DFT results

Calculations on a surface In atom (bonded to 5 O; 1.5 Å below the adsorbate-free surface's top heavy atom) beside the adsorbed product of the step O-H* + Si2Cl6 → O-Si(SiCl3)Cl2* + HCl (SiCl3 = trichlorosilyl) on hydroxylated bixbyite In2O3(111), with 3.4 bridging OH per nm² (coverage 0.56 per nm²) with PBEsol ΔSCF on r²SCAN+rVV10 geometries (remark: its lab check passed, but had no case like this; the product may have lower forms) yield an In 3d5/2 chemical shift referenced to the substrate's own In 3d5/2 line of 0.47 eV.